Computed values

crystal, space group, theory, formation energy per atom [eV per atom]
Ti2Cu4Ni2B, No. 139, BEEF-vdW, 0.01
Mo6NiGa, No. 200, r²SCAN, -0.05